| Crystal | System | Theory | Remark | Result |
|---|---|---|---|---|
| bare Pt(111) slab | one impact of a neutral 4 eV Xe atom, incidence angle 45° from the surface normal, impact parameters 1.31 and 1.61 Å to two top-layer Pt atoms, slab at 0 K, depth measured from the topmost host atom, positive inward | r2SCAN molecular dynamics | one trajectory, not a mean | kinetic energy of the projectile (at 1.3 fs) 4.07 eV; kinetic energy of the projectile (at 27.2 fs) 4.10 eV; kinetic energy of the projectile (at 53.6 fs) 4.12 eV; kinetic energy of the projectile (at 80.1 fs) 4.03 eV; kinetic energy of the projectile (at 107.4 fs) 3.49 eV; kinetic energy of the projectile (at 137 fs) 2.52 eV |
| Br/Si(100)-(2×1) (two Br per dimer, one on each atom) | one impact of a neutral 50 eV Ar atom, incident at 75° from the normal, on a line that passes 1.68 Å from Br 2.1 Å above the top and 0.29 Å from Br 2.1 Å above the top, slab at 0 K, depths below the host's highest atom, negative above it | r2SCAN molecular dynamics | one trajectory, not a mean | kinetic energy of the projectile (at 25.9 fs) 49.22 eV; kinetic energy of the projectile (at 30.2 fs) 48.11 eV; kinetic energy of the projectile (at 55.7 fs) 48.17 eV; kinetic energy of the projectile (at 81.5 fs) 44.87 eV; kinetic energy of the projectile (at 84.2 fs) 44.03 eV; kinetic energy of the projectile (at 99.1 fs) 47.23 eV |
| pristine monoclinic HfO2(-111) | one impact of a neutral 25 eV Ar atom, incident along the normal, aimed at a point 0.1 Å from the highest atom, which is O, on a line that passes 0.10 Å from O at the top and 1.82 Å from Hf 0.9 Å below the top, slab at 0 K, depths below the host's highest atom, negative above it | r2SCAN molecular dynamics | one trajectory, not a mean | kinetic energy of the projectile (at 1.2 fs) 25.00 eV; kinetic energy of the projectile (at 7.1 fs) 24.84 eV; kinetic energy of the projectile (at 13.1 fs) 23.08 eV; kinetic energy of the projectile (at 19.7 fs) 13.70 eV; kinetic energy of the projectile (at 21.3 fs) 10.62 eV; kinetic energy of the projectile (at 35.2 fs) 0.82 eV |
| bare W(100) slab | one impact of a neutral 15 eV He atom, incidence along the surface normal, impact parameter 0.70 Å with respect to first-layer W and 1.64 Å with respect to W at 1.5 Å depth, surface temperature 0 K, depth counted downward from the top host atom | r2SCAN molecular dynamics | one trajectory, not a mean | kinetic energy of the projectile (at 0.5 fs) 14.98 eV; kinetic energy of the projectile (at 2.9 fs) 14.91 eV; kinetic energy of the projectile (at 5.3 fs) 14.77 eV; kinetic energy of the projectile (at 7.8 fs) 13.74 eV; kinetic energy of the projectile (at 10.6 fs) 5.05 eV; kinetic energy of the projectile (at 11.1 fs) 4.93 eV |